DFT results

We ran r2SCAN on interstitial N in B-Nb2O5 (C2/c) (remark: this charge state isn't settled) and found that its Bader charge of the N atom in charge state +3 is 0.60 e, its Bader charge of the N atom in charge state 0 is -0.42 e, its Bader charge of the N atom in charge state -1 is -0.64 e and its Bader charge of the N atom in charge state -3 is -1.36 e.